Calculated properties

At the transition-state theory on rev-vdW-DF2//r²SCAN+rVV10 (no better than guessing on published processes) level, the initial uptake of tricarbonyl(trimethylenemethane)ruthenium after the inhibitor (dimethylamino)trimethylsilane (100 Pa; a full layer wherever it stays) on bare Ru(0001) versus α-cristobalite SiO2(101) with 4.9 Si-H per nm² (precursor at 10 Pa) (remark: this method missed its lab check on sticking probabilities; first steps on ideal surfaces, not a film's selectivity; this approach missed its lab check on selectivity; uptake on H-terminated cristobalite may be too high; uptake on Ru(0001) is rough) shows a log10 of the uptake rate on Ru(0001) over that on H-terminated cristobalite (150 °C) of 3.6, a log10 of the uptake rate on Ru(0001) over that on H-terminated cristobalite (250 °C) of 2.5 and a log10 of the uptake rate on Ru(0001) over that on H-terminated cristobalite (350 °C) of 1.7.